DFT results

| Formula | Space group | System | Functional | Remark | Result |
|---|---|---|---|---|---|
| adsorbed Pt monomer on Cu(111) stretched biaxially by 3% | - | - | transition-state theory on r²SCAN+rVV10 | not checked against measurements; only a scale, as the barrier is under 3 kT | adatom hop rate per path along the easy diffusion direction at 25 °C 1.5e+11 s⁻¹; adatom hop rate per path along the easy diffusion direction at 100 °C 2.5e+11 s⁻¹; adatom hop rate per path along the easy diffusion direction at 250 °C 4.5e+11 s⁻¹; adatom hop rate per path along the easy diffusion direction at 400 °C 6.3e+11 s⁻¹ |
| NO on unpassivated, bare Al(111) | - | coverage 0.91 per nm², reacted: split into N (on Al) and O (on Al), 1 N-O bond opened | rev-vdW-DF2 | the same calculation in r2SCAN+rVV10 missed its lab check; other products may be lower | energy of reactive adsorption from the gas phase, negative for exothermic adsorption -7.11 eV |
| clean NiSi(010) slab (Miller indices referred to the Pnma cell with b shortest) | - | P atom (bonded to 3 Cl, and to 2 Si of the surface) of intact adsorbed PCl3, surface concentration Γ = 0.89 nm⁻² | RPBE ΔSCF on r²SCAN+rVV10 geometries | not checked against measurements; the thin slab distorts; the surface is metastable, as it has a lower form; at best metastable, as a reacted form is lower | XPS chemical shift of P 2p3/2 vs. P bonded to 3 Cl in PCl3(g) (adsorbate-free surface work function added) -4.20 eV |
| SiH3CH3* dissociation to SiH2CH3* + H* on the (10-12) face of Si-terminated TaSi2 carrying 7.9 CH3O per nm² | - | 1.53 nm² surface supercell | harmonic transition-state theory on RPBE//rev-vdW-DF2 | the surface itself rearranges; the layer rearranges into a lower form than its reference; an adsorbed state may be short-lived; it may split as it lands; the layer has a lower arrangement that the search missed; counts from the reactant's rearranged layer; the top may be too high, as its layer is in a higher form than the reactant's; the search may have missed a lower arrangement of the layer; may include a further rebuilding of the surface; the barrier may be far too high, as the top wasn't joined to the reactant; no saddle, as the path falls straight to the products; the reactant is unbound in this method, so this means little | log10 of the forward rate constant in s⁻¹ at 200 °C -6.0; log10 of the forward rate constant in s⁻¹ at 300 °C -3.3; log10 of the forward rate constant in s⁻¹ at 400 °C -1.3 |
| NiSi2 | Fm-3m | antimony incorporated on the nickel sublattice (Sb_Ni), rich limits from the elemental reference phases or the onset of spontaneous vacancy formation, neglecting secondary compound phases | PBEsol on r²SCAN geometries | not checked against measurements | Sb impurity formation energy in the Ni-rich limit, referenced to bulk Sb 5.58 eV; Sb impurity formation energy in the Si-rich limit, referenced to bulk Sb 4.22 eV |
| CdTe | F-43m | (001)[100] shear loading, all other σij = 0 | RPBE | the same calculation in r2SCAN missed its lab check | ideal shear strength τ_max (first peak of true stress vs. strain) 4.61 GPa |
| interstitial O near the interface of amorphous HfO2 on amorphous In3GaZn2O8 | - | 5.9 Å into the amorphous HfO2 from interface 1, bonded to 2 Hf + 1 O at charge +2, bonded to 3 Hf at charge -2 | r²SCAN | one site in one model; a metastable level in HSE06; includes a wider rearrangement of the stack; the defect moves or rebonds away from this site; not converged with the cell's size; the same calculation in HSE06 missed its lab check | +2/+1 trap level above the valence band edge of amorphous In3GaZn2O8 0.97 eV |
| the first intermediate in the aqueous cleavage of the Si-O bond of Si(OH)3-OGe(OH)3 (a cluster model of SiGe's oxide) by H2F3⁻ | - | 3 further explicit waters, etchant at 1 mol/L, associative path; at this point: adduct | ωB97M-V/SMD//B3LYP-D4 | - | Wiberg bond index (WBI) for the Si-O bond to the departing group 0.51; intrinsic atomic orbital partial charge on the central silicon atom 1.91 e; q_IAO(leaving O) -0.94 e; Si-F WBO (newly formed bond) 0.49 |
| a-InGaO (In:Ga = 1:1) | - | In atom (neighbours O at 2.04, 2.12, 2.22 and 2.24 Å; H at 1.81 Å; nearest metal In at 3.24 Å; 1.81 Å from the defect) at interstitial H (charge -1; as H on metal; nearest metals In at 1.8 Å, In at 2.2 Å, In at 2.5 Å, Ga at 3.0 Å and Ga at 3.2 Å) | r²SCAN | not checked against measurements; a learned potential made the glass; usually not the lowest form at this charge; without the cell's charged background, about 0.2 eV higher per unit of positive charge; with the core hole its sign may differ | ΔEB(In 1s, initial state) with respect to the pristine-film In average -0.16 eV; initial-state In 1s core-level binding energy shift relative to the same atom in the defect-free structure -0.31 eV |
| amorphous oxide with a metal composition of In:Ga:Zn = 1:1:2 | - | Zn atom (bonded to 4 O; 2.78 Å from the defect) at an O vacancy with one H 2.2 Å away (charge -1; as H on metal; the missing O was bonded to 2 Ga and 1 Zn; the metals nearest to the vacant site are Ga at 1.6 Å, Zn at 1.7 Å, Ga at 2.7 Å, Zn at 3.1 Å and Zn at 3.2 Å) | LAK on r²SCAN geometries | such values missed their lab check; a learned potential made the glass; metals trap two of the electrons, and in HSE06 such forms are almost never as stable as charge +1; includes a lasting rearrangement of the glass | ⁶⁷Zn quadrupole coupling C_Q (eQV_zz/h) 10.8 MHz |
| ordered inverse spinel Zn2SnO4 | P4122 | gadolinium incorporated on the tin sublattice (Gd_Sn) | DD-RSH-CAM | a charge may not be stable; this method missed its lab check on levels | photoluminescence linewidth at 300 K for recombination of a conduction-band electron with the defect in charge state 0 0.72 eV |
| GaAs | - | gallium-on-arsenic antisite defect (Ga_As), net magnetization 0 μB (q = 0), 1 μB (q = -1) | HSE06 + one-dimensional multiphonon theory | the spin is unsure; from an extrapolated curve; such values missed their lab check badly, and real capture can be far faster | electron capture cross section by direct multiphonon emission at 300 K for the defect in charge state 0 7.5e-18 cm²; electron capture cross section by direct multiphonon emission at 150 K for the defect in charge state 0 1.5e-18 cm²; electron capture cross section by direct multiphonon emission at 450 K for the defect in charge state 0 1.2e-17 cm²; direct multiphonon electron capture coefficient at 300 K for the defect in charge state 0 3.5e-10 cm³/s; thermal activation energy of σn near 300 K, electron capture at q = 0 0.04 eV |